Calculated properties

According to LDA, La2BiAlO6 (P4/mmm) (remark: doubtful: it includes the strain energy of another functional's geometry) has a heat of formation of -2.53 eV/atom.

At the PET-OMat-S (machine-learned potential) level, AsInS2Te (Imm2) shows a heat of formation of -0.12 eV/atom.

According to PBEsol, CaPb2Bi2 (P-3m1) has a heat of formation of -0.23 eV/atom.

According to PET-MAD-S 1.6 (machine-learned potential), TiGeSi4N8 (No. 6) has a heat of formation of -1.13 eV/atom.